Calculated properties

Within r2SCAN+U, MgMoF6 [R-3] is found to have a crystallographic density Dx of 3.67 g/cc and an energy relative to competing phases of -35 meV per atom.

Within r2SCAN+rVV10, cubic rubidium tin iodide Rb2SnI6 [Fm-3m] is found to have a shear modulus of 7 GPa and a tensile modulus of 18 GPa.

monoclinic zinc beryllium telluride ZnBe2Te3 [Cc] was studied in r2SCAN meta-GGA, where its r2SCAN electronic dielectric constant equals 7.23.

Within r2SCAN meta-GGA, a (001)-oriented surface of monoclinic vanadium telluride V5Te4 [C2/m] is found to have a γ_surf of 0.29 J m-2.

cubic magnesium titanium oxide Mg6TiO8 [Fm-3m] was studied in HSE06 hybrid DFT, where its calculated direct gap Eg^dir equals 5.51 eV.

rhombohedral platinum tin silicide PtSnSi [R-3m] was studied in DFT (PBEsol), where its formation enthalpy equals -0.47 eV per atom.

MnCo5Ga2 [I4/mmm] was studied in r2SCAN meta-GGA, where its formation enthalpy equals -0.14 eV per atom.

Within r2SCAN meta-GGA, orthorhombic intermetallic CoInSn [Pnma] is found to have a maximum on-site magnetic moment of 1.06 Bohr magnetons, a spontaneous magnetization of 0.00 T, a magnitude of the spin polarisation of the Fermi-level density of states of 0.00 % and an E(lowest non-FM order) − E(FM) of -16 meV per magnetic atom.